DFT results

Q: What does PBEsol give for Bi₂O₈SbV (space group I4̄, no. 82) (remark: doubtful: the cell and its end members may not have kept one structure)?
A: The energy of mixing ΔE_mix (reference states: BiVO₄ and BiSbO₄, both in space group I41/a) is 15.2 meV atom⁻¹.